compound & space group & system & functional & remark & ΔE_sub [eV] \\
\hline
LaMn2BSi2 & P4/mmm & C substituting for B, 1 in 4 & DFT (PBEsol) & - & 0.24 \\
MgMoN2 & P6_3/mmc, No. 194 & palladium on the magnesium site (Pd_Mg), 1 in 8 & DFT (r2SCAN) & - & 5.46 \\
Ta2As3P & C2/m, No. 12 & antimony on the arsenic site (Sb_As) (8-fold site), 1 in 18 & DFT (r2SCAN) & - & 0.97 \\
Mg3TiNi4 & P4/mmm & Fe substituting for Ni (9-fold site), 1 in 16 & r²SCAN+rVV10 & doubtful & 0.80 \\
yttrium tetraboride & P4/mbm, No. 127 & zirconium on the yttrium site (Zr_Y), 1 in 8 & DFT (r2SCAN) & - & 1.07 \\
magnesium orthovanadate & R-3m, No. 166 & phosphorus on the oxygen site (P_O) (3-fold site), 1 in 32 & DFT (LDA) & doubtful: it includes the strain energy of another functional's geometry & 6.69 \\
BaCuSeF & P4/nmm, No. 129 & sulfur on the fluorine site (S_F), 1 in 8 & SevenNet-l3i5+D3(BJ) (machine-learned potential) & - & 4.77 \\
Cd4HgSeTe4 & P1 & Ga substituting for Cd (site 4 of 4), 1 in 12 & PBEsol+D3(BJ) & doubtful: it includes the strain energy of another functional's geometry & 0.72 \\
MoPt2Si3 & Pmc2_1, No. 26 & indium on the silicon site (In_Si) (next to 1 Mo, 5 Pt and 2 Si), 1 in 12 & DFT (PBEsol) & - & 1.24 \\
SrRhPF & P4/nmm & Ga substituting for Rh, 1 in 8 & DFT (r2SCAN) & - & 1.66 \\
Hf2Ta3VC6 & P3m1 & Ti substituting for Hf (site 2 of 2), 1 in 8 & OFR2 & doubtful: it includes the strain energy of another functional's geometry & 0.18 \\
Ti2AlC MAX phase & P6_3/mmc, No. 194 & zinc on the titanium site (Zn_Ti), 1 in 16 & PET-OMat-S (machine-learned potential) & - & 3.04 \\
V3B2 & P4/mbm & Au substituting for V (12-fold site), 1 in 18 & DFT (r2SCAN) & - & 2.25 \\
delafossite ScCuO2 & R-3m, No. 166 & rhodium on the scandium site (Rh_Sc), 1 in 7 & hybrid DFT (HSE06) & - & 7.08 \\
Ir3Cu4Al3 & P-1 & Ag substituting for Cu (next to 4 Al, 4 Cu and 3 Ir), 1 in 12 & DFT (PBEsol) & - & 0.47 \\
YSeF & P21/m & Sb substituting for Se (site 4 of 4), 1 in 16 & SevenNet-l3i5 (machine-learned potential) & - & 2.89 \\
Ruddlesden-Popper Sr3Mn2O7 & - & iron on the manganese site (Fe_Mn), 1 in 8 & DFT (r2SCAN) & not the ground state & 1.64 \\
Nb5Si4 & P63/mcm & Pb substituting for Si (8-fold site), 1 in 16 & DFT (r2SCAN) & - & 4.17 \\
TiCoSi & P-62m & V substituting for Ti, 1 in 9 & hybrid DFT (HSE06) & doubtful: it includes the strain energy of another functional's geometry & -0.96 \\
SrLaAuGe & F-43m, No. 216 & silicon on the germanium site (Si_Ge), 1 in 8 & DFT (r2SCAN) & - & 0.53 \\
Zr2TaRh & P4/mmm, No. 123 & tungsten on the tantalum site (W_Ta), 1 in 8 & DFT (PBEsol) & - & 0.06 \\
Hf10VSnSb4 & C2, No. 5 & phosphorus on the antimony site (P_Sb), 1 in 8 & BEEF-vdW & - & -0.75 \\
Ti2As & P31m & Zr substituting for Ti (12-fold site), 1 in 18 & hybrid DFT (HSE06) & - & 0.59 \\
Mg3WN4 & Pmn2_1, No. 31 & vanadium on the tungsten site, 1 in 4 & PET-OMat-S (machine-learned potential) & - & 0.84 \\
A15 Nb3Si & Pm-3n & Pd substituting for Si, 1 in 8 & rVV10 & doubtful: it includes the strain energy of another functional's geometry & 0.57 \\
CsK3Mg2Pb2 & Pm, No. 6 & lithium on the magnesium site (Li_Mg), 1 in 8 & hybrid DFT (HSE06) & doubtful: it includes the strain energy of another functional's geometry & 0.42 \\
cadmium germanium diphosphide chalcopyrite & - & boron on the germanium site (B_Ge), 1 in 8 & PBEsol+D3(BJ) & doubtful: it includes the strain energy of another functional's geometry & 0.58 \\
MgZnAl4O8 & R3m, No. 160 & sulfur on the oxygen site (S_O) (next to 2 Al, 1 Mg and 1 Zn), 1 in 16 & hybrid DFT (HSE06) & doubtful: it includes the strain energy of another functional's geometry & 5.45 \\
W2Ir3Zn & P4/mmm, No. 123 & lithium on the zinc site (Li_Zn), 1 in 4 & PET-MAD-S 1.6 (machine-learned potential) & - & 0.23 \\
Pb3Sn2S4Se & C2, No. 5 & germanium on the lead site (Ge_Pb) (site 3 of 3), 1 in 15 & DFT (PBEsol) & doubtful & 0.76 \\
TaRuRh2 & P4/mmm, No. 123 & iridium on the ruthenium site (Ir_Ru), 1 in 8 & DFT (r2SCAN) & - & -0.74 \\
CdHg5S2Te4 & P3m1 & Se substituting for Te (site 3 of 4), 1 in 12 & vdW-DF2 & - & -0.21 \\